Crystal & Space group & Case & Functional & Remark & Average vF [10⁵ m/s] \\
\hline
InAlNSb & R3m, no. 160 & shear strain of +1.5% between the [0001] and [1-100] directions & WC & doubtful & 3.973 \\